Computed values

Task: estimate the DFT-r2SCAN result for La₂InSn [Imma].
Answer: density of states at the Fermi level 0.59 per eV per atom

Task: estimate the DFT-r2SCAN result for Y₃TiPt₁₂ [P4/mmm].
Answer: density of states at the Fermi level 0.59 per eV per atom

Task: estimate the DFT-r2SCAN result for Ba₂Cu₂Al [Immm].
Answer: density of states at the Fermi level 0.79 per eV per atom

Task: estimate the DFT-r2SCAN result for Zr₂VIr₃ [P6₃/mmc].
Answer: density of states at the Fermi level 0.96 per eV per atom

Task: estimate the DFT-r2SCAN result for SrHf₂S₄ [Cmcm].
Answer: density of states at the Fermi level 0.28 per eV per atom

Q: What does DFT-r2SCAN give for CrCo₂InC [P4/mmm]?
A: The density of states at the Fermi level is 0.59 per eV per atom.

Q: What does r²SCAN+rVV10 give for Ge₅AsTe₄ [I4/mmm]?
A: The density of states at the Fermi level is 0.41 per eV per atom.

Task: estimate the r²SCAN+rVV10 result for ThPuBr5 [P21/m].
Answer: density of states at the Fermi level 0.51 per eV per atom

Q: What does DFT-r2SCAN give for La₂Y₉Sc [P4/mmm]?
A: The density of states at the Fermi level is 0.85 per eV per atom.

Q: What does r²SCAN+rVV10 give for La₃CSb [Pm3̄m]?
A: The density of states at the Fermi level is 0.71 per eV per atom.

Task: estimate the DFT-r2SCAN result for PdTi₃Te₆ [R3̄].
Answer: density of states at the Fermi level 0.48 per eV per atom

Task: estimate the DFT-r2SCAN result for Sc₃Mg₂Co [Cmmm].
Answer: density of states at the Fermi level 1.02 per eV per atom

Task: estimate the DFT-r2SCAN result for Pd₃Au₈ [C2/m].
Answer: density of states at the Fermi level 0.26 per eV per atom

Q: What does DFT-r2SCAN give for LuNiGe [Pnma]?
A: The density of states at the Fermi level is 0.45 per eV per atom.

Q: What does DFT-r2SCAN give for Zr₅Ga₃O [P6₃/mcm]?
A: The density of states at the Fermi level is 0.54 per eV per atom.

Task: estimate the r²SCAN+rVV10 result for CaFeP [P4/nmm].
Answer: density of states at the Fermi level 0.11 per eV per atom